Calculations on spinel Yb2MgS4(111) surface (half a layer of Yb termination above Mg) with r²SCAN yield a half the trace of the surface stress tensor (tensile positive) of -0.1 N/m.
With r2SCAN+rVV10 with HSE06 band edges, we obtain for P on S's site in BiS2 (space group C2/m) (site 4i at 0.42 0 0.47, in the growth that favours it most) (remark: further charges may be stable) a defect formation energy with EF halfway between the VBM and CBM of 1.82 eV.
Calculations on V2FeGe(011) surface (space group Ama2, #40) (half a layer of Fe termination above V2Ge) with r²SCAN yield a workfunction of 4.23 eV.
With r2SCAN+U, we obtain for LTT La2NiO4(112) surface (O termination above half a layer of O and LaO, from the bulk band edges) an E_vac − E_VBM of 4.16 eV.
With r²SCAN, we obtain for BaAg(001) surface (space group Pnma, #62) (Ba termination above Ag) a workfunction of 2.36 eV.
With r²SCAN, we obtain for a Sn atom occupying a Zn lattice site neighboring a Sn atom occupying a Zn lattice site in wurtzite zinc oxide (remark: Sn_Zn–Sn_Zn(+4) may not be converged) a minimum energy found with respect to the nearest pair for charge +4 and defect–defect distance 4.56 Å of -0.19 eV.
With r2SCAN+rVV10, we obtain for a (100)-oriented surface of AgGaSe2 (silver gallium selenide) (space group Pmn21, #31) (AgGaSe2 termination above AgGaSe2) a Δz of surface Ag (positive away from the slab center) of -0.61 angstrom and a Δz of surface Ga (positive away from the slab center) of -0.60 angstrom.
Calculations on Tl2TiO3(101) surface (space group Pnma, #62) (Tl termination above Tl and O, from the bulk band edges) with r²SCAN yield an E_vac − E_VBM of 4.82 eV.
Calculations on Y6C2O (space group C2/m, #12) with r2SCAN+rVV10 yield a net magnetic moment of the monolayer of 3.34 μB per formula unit, a layer thickness between outermost atomic planes of 2.84 angstrom, a lattice strain on going from bulk to free-standing monolayer of -1.1 %, a bulk layer spacing d of 5.95 angstrom and a min. interlayer contact length of 3.81 angstrom.
With r2SCAN with HSE06 band edges, we obtain for a Li atom occupying a Hg lattice site in defect chalcopyrite HgAl2Se4 (remark: further charges may be stable) a number of unpaired electrons in the 0 charge state of 1 and a number of unpaired electrons in the -1 charge state of 0.00.
With HSE06, we obtain for a K atom occupying a Ba lattice site in Ba2GeSb4S10 (space group P42/mbc, #135) a (+/-) thermodynamic transition level above the valence band edge of 0.30 eV and a (+/-) thermodynamic transition level below the conduction band edge of 1.55 eV.
Calculations on the (100) surface of AgHg2BS4 (space group Pmn21) (ending in AgBS2 over S, from the bulk band edges) with r²SCAN yield an electron affinity of 4.95 eV.